Calculated properties

Task: estimate the r2SCAN result for a (11$\bar{2}$0)-oriented Hg$_3$ZnTe$_4$ surface (R3m, No. 160) (11.3 Å film).
Answer: theoretical E$_{gap}$ 0.89 eV

Q: What does r2SCAN give for Ti$_{10}$BC$_5$Si$_4$ (P2/m, No. 10)?
A: The theoretical E$_{gap}$ is 0.00 eV.

Q: What does r2SCAN+rVV10 give for a (100)-oriented LaScAl$_2$O$_6$ surface (Imm2, No. 44) (10.6 Å film) (remark: doubtful: the cells may differ in a second way, such as a distortion that only some of them made, so their differences needn't come from the stated change)?
A: The theoretical E$_{gap}$ is 4.03 eV.

Task: estimate the HSE06 result for a (010)-oriented HgZn$_3$Te$_4$ surface (Cm, No. 8) (6.5 Å film).
Answer: theoretical E$_{gap}$ 2.16 eV

Task: estimate the HSE12 result for Mg$_3$La$_2$YAg$_3$ (Amm2, No. 38).
Answer: theoretical E$_{gap}$ 0.00 eV

Q: What does v2-sregTM give for a (100)-oriented TaMo$_2$B$_2$ surface (P4/mbm, No. 127) (6.1 Å film)?
A: The theoretical E$_{gap}$ is 0.00 eV.

Task: estimate the r2SCAN result for the (101) surface of BaY4In5 (P4/mmm) (11.1 Å film).
Answer: theoretical E$_{gap}$ 0.00 eV

Task: estimate the HSE06 result for BaMgZr$_2$O$_6$ (I$\bar{4}$2m, No. 121).
Answer: theoretical E$_{gap}$ 5.33 eV

Q: What does HSE06 give for a (10$\bar{1}$0)-oriented TiCu$_3$Al$_2$ surface (P6$_3$/mmc, No. 194) (10.6 Å film)?
A: The theoretical E$_{gap}$ is 0.00 eV.

Task: estimate the r2SCAN result for a (10$\bar{1}$0)-oriented PtCu$_2$ surface (P$\bar{3}$m1, No. 164) (6.9 Å film).
Answer: theoretical E$_{gap}$ 0.00 eV

Task: estimate the GW (G0W0@r2SCAN) result for a sheet of AgInP2Se6 (P-31c) (1 layer).
Answer: theoretical E$_{gap}$ 2.57 eV

Task: estimate the PBEsol result for LaScCo$_2$GeSi (Imm2, No. 44).
Answer: theoretical E$_{gap}$ 0.00 eV

Task: estimate the HSE06 result for a (101)-oriented La$_5$Ga$_4$Al surface (P4/mmm, No. 123) (7.3 Å film).
Answer: theoretical E$_{gap}$ 0.00 eV

Q: What does r2SCAN give for a (100)-oriented Co$_2$Ni$_3$Cu$_2$ surface (I4mm, No. 107) (6.1 Å film)?
A: The theoretical E$_{gap}$ is 0.00 eV.

Q: What does HSEsol give for LiBC (P-6m2)?
A: The theoretical E$_{gap}$ is 0.00 eV.

Task: estimate the HSE06 result for a (100) film of YAu (about 11 Å thick).
Answer: theoretical E$_{gap}$ 0.00 eV

Q: What does PBEsol give for RbO$_2$I (Cmcm, No. 63)?
A: The theoretical E$_{gap}$ is 0.00 eV.

Q: What does v2-sregTM give for SrNiGa$_3$ (I4mm, No. 107)?
A: The theoretical E$_{gap}$ is 0.00 eV.

Task: estimate the HISS result for a (110)-oriented La$_3$InGe surface (Fmmm, No. 69) (11.6 Å film).
Answer: theoretical E$_{gap}$ 0.00 eV

Q: What does LDA give for a (101)-oriented AuAgIn$_4$ surface (P4/mmm, No. 123) (15.1 Å film)?
A: The theoretical E$_{gap}$ is 0.00 eV.

Task: estimate the mBJ result for HfZr$_3$Pt$_4$Al$_2$Bi$_2$ (C2, No. 5).
Answer: theoretical E$_{gap}$ 1.01 eV

Q: What does HSEsol give for a (001)-oriented Rh$_5$In$_6$ surface (Immm, No. 71) (20.3 Å film)?
A: The theoretical E$_{gap}$ is 0.00 eV.

Q: What does HSE12 give for the (110) surface of Cu2HgGeS2Se2 (Fmm2) (11.2 Å film)?
A: The theoretical E$_{gap}$ is 0.27 eV.

Q: What does SOGGA give for a (11$\bar{2}$0)-oriented Ir$_2$PdNi surface (R$\bar{3}$m, No. 166) (8.1 Å film)?
A: The theoretical E$_{gap}$ is 0.00 eV.